r²SCANh gives Ba₂UMnS₄O₂ (I4/mmm) (remark: doubtful: it includes the strain energy of another functional's geometry) an energy of mixing ΔE_mix (reference states: Ba₂UMnO₆ and Ba₂UMnS₆, both in space group Fm3̄m) of -88.76 meV/atom.